Calculations on an extra Mn atom in hydrogenated amorphous silicon nitride (SiN:H) with 20% H (Fermi level at mid-gap) with PBEsol on r²SCAN geometries (remark: not checked against measurements; the glass is a bond-switching model; no lower charge was tried; the guest binds to a flaw of the glass in some cells) yield a ground-state charge state of 0.00 e. With PBE0-D3(BJ)/SMD//B3LYP-D4, we obtain for the aqueous cleavage of the Ge-Si bond of GeH2(SiH3)-SiH3 (a cluster model of SiGe) by F⁻ (2 further explicit waters, etchant at 1 mol/L, direct path with no adduct) (remark: this method missed its lab check) a ΔGRC relative to isolated reactants (T = 25 °C) of 34.6 kJ/mol, a Gibbs energy of the first transition state relative to the separated reactants (Ge-F forms, Ge-O forms and Ge-Si breaks, 25 °C) of 159.6 kJ/mol, a ΔG(separated reactants → intermediate) at 25 °C, with the bond cleaved and a new substituent on the central atom of 156.1 kJ/mol, a Gibbs free energy of the second transition state (H transfer) relative to the separated reactants at 25 °C of 156.0 kJ/mol and a G(product complex) − G(separated reactants) at 25 °C of 60.5 kJ/mol. Calculations on the reactant complex of the gas-phase oxidative addition NiCl2 + GeH4 → NiH(GeH3)Cl2 (triplet) with PBE0-D3(BJ)//ωB97X-D3(BJ) (remark: not checked against measurements) yield a relative enthalpy at 298 K (vs. separated reactants) of -30.7 kJ/mol. With r²SCAN+rVV10, we obtain for the band of the N-C stretch of CH2 bonded to C and N (mixed with the rock of CH3 bonded to N; the higher in wavenumber of 2 such; one mode per cell) at the reacting site after the step Ge-H* + Hf(NEtMe)4 → Ge-Hf(NEtMe)3* + HNEtMe on Ge(100)-(2×1)-H phase with all dimers doubly occupied as H–Ge–Ge–H (supercell cross-section 1.3 nm²) (remark: not checked against measurements; the product may have lower forms) an infrared intensity I⊥ (per cell, field perpendicular to the surface plane) of 15 km/mol. Calculations on the gas-phase dissociative electron attachment e⁻ + Hf(OMe)4(SMe2) → Hf(OMe)3(SMe2) + OCH3⁻ with B2GP-PLYP-D3(BJ)//ωB97X-D3(BJ) (remark: not checked against measurements) yield a thermochemical threshold at 0 K of 3.69 eV. Calculations on the band of the antisymmetric deformation of CH3 bonded to N (mixed with the umbrella of CH3 bonded to N; the higher in wavenumber of 2 such; 15 modes per cell) at the reacting site after the step Ti(NMe2)4 → Ti(NMe2)3* + NMe2* on Ru(0001), with a quarter layer of O in hcp hollows (2×2) (1.0 nm² cell) with GGA-PBEsol (remark: such values missed their lab check in r2SCAN+rVV10; the product may have lower forms) yield a mean harmonic wavenumber weighted by IR intensity of 1409 cm⁻¹. With GGA-PBEsol, we obtain for BeO (wurtzite) (stress-free, uniform polarization reversal through the layered hexagonal structure) (remark: not checked against measurements; the saddle didn't fully converge) a barrier height for polarization switching of 297.5 meV per formula unit. With LAK on r²SCAN geometries, we obtain for a Zn atom (bonded to 4 O; 3.00 Å from the defect) at an O vacancy with one H 2.2 Å away (charge -1; as H on metal; the missing O was bonded to 1 In and 2 Ga; the metals nearest to the vacant site are Ga at 1.0 Å, Ga at 1.8 Å, In at 2.7 Å, In at 3.0 Å and Zn at 3.4 Å) in amorphous indium gallium zinc oxide with an atomic ratio of In:Ga:Zn = 2:1:1 (remark: such values missed their lab check; a learned potential made the glass; metals trap two of the electrons, and in HSE06 such forms are almost never as stable as charge +1) a ⁶⁷Zn NQCC (C_Q) of -13.7 MHz. Calculations on the fluorine-hafnium pair (FO–HfSi) in α-quartz SiO2 (charge 0, spin 1/2, about C1 symmetry, nucleus: Si with 3 O at 1.61 to 1.62 Å, with the most spin) with HSE06 (remark: this charge is never the stable one; the isotropic part lacks core polarization) yield a ²⁹Si principal hyperfine coupling constant (smallest in magnitude) of -688 MHz, a ²⁹Si A-tensor principal component of second-largest magnitude of -691 MHz and a largest-magnitude principal value of the ²⁹Si hyperfine tensor of -816 MHz. With r²SCAN, we obtain for the aluminum-zirconium pair (AlY–ZrY) in cubic Y2O3 (most stable geometry for each charge state) (remark: the supercell may bias an open shell's anisotropy; not checked against measurements) a lowest of the three principal elastic dipole components, charge +2, Fermi level pinned to the VBM (positive = lattice dilation) of -18.8 eV, a middle principal elastic dipole moment at charge +2, Fermi level at VBM (sign convention: positive expands the crystal) of -17.4 eV and a largest principal value of the elastic dipole tensor in charge state +2 with the Fermi level at the VBM (positive for lattice expansion) of -14.6 eV. Calculations on the clean TiC(100) surface with an adsorbed Sn_6 cluster (without surface reaction) with RPBE (remark: the same calculation in r2SCAN+rVV10 missed its lab check; a larger cell may hold a lower, longer shape) yield a ΔE(upright or heaped − flat-lying) of 0.75 eV. Calculations on a vanadium dopant on a silicon site adjacent to a carbon monovacancy in 4H-SiC (most stable geometry for each charge state) with HSE06 (remark: not checked against measurements) yield a lowest of the three principal elastic dipole components, charge -1, Fermi level pinned to the VBM (positive = lattice dilation) of -14.8 eV, a middle principal elastic dipole moment at charge -1, Fermi level at VBM (sign convention: positive expands the crystal) of 4.6 eV and a largest principal value of the elastic dipole tensor in charge state -1 with the Fermi level at the VBM (positive for lattice expansion) of 4.6 eV. With r²SCAN-D4/SMD//B3LYP-D4, we obtain for Si-Si scission by HF(aq) (Si model cluster: SiH2(SiH3)-SiH3) (1 extra explicit H2O, 1 M etchant, associative mechanism) (remark: this method missed its lab check; a structure keeps a stray imaginary mode) a Gibbs free energy of the intermediate (adduct) relative to the separated reactants at 25 °C of 132.0 kJ/mol. With HSE06, we obtain for beryllium in an interstitial position (Be_i) in theta-Al2O3 (most stable configuration on the diffusion path) (remark: a rival form or path lies close; not checked against measurements) a lowest of the three principal elastic dipole components, charge +2, Fermi level pinned to the VBM (positive = lattice dilation) of -0.7 eV, a middle principal elastic dipole moment at charge +2, Fermi level at VBM (sign convention: positive expands the crystal) of 6.0 eV and a largest principal value of the elastic dipole tensor in charge state +2 with the Fermi level at the VBM (positive for lattice expansion) of 13.1 eV. Calculations on scandium-doped rocksalt Zn0.67Mg0.33O, dopant site fraction 12.5%, compensating cation-vacancy site fraction 6.25% (stress-free, Zn23Mg16Sc6O48 SQS supercell, one configuration) with r²SCAN+rVV10 (remark: this method missed its lab check) yield a ΔE relative to wurtzite of -141.0 meV per formula unit. Calculations on (Sc_Mg)_1(N_O)_1 in rock-salt MgO, 16-f.u. cell (lowest-energy arrangement identified, zero stress, space group I4mm) with r²SCAN+rVV10 (remark: not checked against measurements) yield an effective coordination number of Sc of 5.8, a maximum displacement of scandium atoms from their ideal sites of 0.09 Å, a maximum displacement of oxygen atoms from their ideal sites of 0.03 Å and a maximum displacement of nitrogen atoms from their ideal sites of 0.01 Å.